DFT results

compound	space group	system	functional	remark	substitution energy E_sub [eV]
mohite (SnCu2S3)	-	Pb_Cu (site 2 of 2), substitution level 1/12	LDA	doubtful: it includes the strain energy of another functional's geometry	1.63
cubic Ni4PdV	F-43m, #216	Au_Pd, substitution level 1/4	PBEsol	-	0.21
LaRu2Ga2	I4/mmm	Pt substituting for Ru, 1 in 10	HSE06	-	-1.75
tetragonal Zn2Pt2Ba	I4/mmm, #139	Sr_Ba, substitution level 1/5	HSE06	-	-0.12